We ran DFT-HSE06 on a sheet of SnWMoS6 and found that its electron affinity (EA) is 5.27 eV.
We ran DFT-r2SCAN on NbRu3 (I4/mmm) and found that its cell parameter a is 3.859 Å, its c is 7.820 Å, its theoretical density is 11.30 g/cc, its average nearest-neighbor distance is 2.729 Å and its shortest nearest-neighbor distance is 2.729 Å.